{"formula": "Mg2Pt9Pd", "sg": "P4/mmm, #123", "xc": "PET-OMat-S (machine-learned potential)", "c44 [GPa]": 85.98, "Hill-averaged Poisson ratio": 0.341, "longitudinal wave speed cL in a polycrystal [km s⁻¹]": 4.075, "speed of sound (shear waves, polycrystal) [km s⁻¹]": 2.000, "Debye temperature ΘD from the average sound velocity [K]": 268.2}
{"formula": "TeAsI", "sg": "P3m1, #156", "xc": "TASK", "conduction-band effective mass [mₑ]": 1.01}
{"formula": "Co3Pt7", "sg": "C2/m, #12", "xc": "r²SCAN-L", "average DOS within approximately ±0.2 eV of the Fermi level [states/eV per atom]": 1.022, "DOS spin polarization near EF [%]": -33.60, "highest spin magnetic moment among all atomic sites [Bohr magnetons]": 1.988}
{"formula": "Ta2NbW8", "sg": "C2/m, #12", "case": "at 6 GPa", "xc": "PET-OMat-S (machine-learned potential)", "volume per atom [A^3/atom]": 16.3}
{"formula": "Mg2CdY3Cu3", "sg": "Amm2, #38", "case": "-2.25% biaxial strain in the (001) plane, other dimensions held", "xc": "GGA-PBEsol", "theoretical energy band gap [eV]": 0.00}
{"formula": "Rb2Ag2ZrSe4", "sg": "C222, #21", "case": "at 2 GPa", "xc": "GGA-PBEsol", "volume per atom [A^3/atom]": 27.1}
{"formula": "CrPt5", "sg": "Cmmm, #65", "xc": "DFT-LDA", "remark": "doubtful: it includes the strain energy of another functional's geometry", "heat of formation [eV atom⁻¹]": -0.15}
{"formula": "CrRu3", "sg": "Pm-3m, #221", "case": "+2.4% uniaxial strain along [001], other dimensions held", "xc": "BEEF-vdW", "average DOS within approximately ±0.2 eV of the Fermi level [states/eV per atom]": 1.195, "average band velocity magnitude at EF [10⁵ m/s]": 4.032, "strain energy [meV atom⁻¹]": 9.321, "longitudinal stress in uniaxial tension (+) or compression (−) [GPa]": 8.934}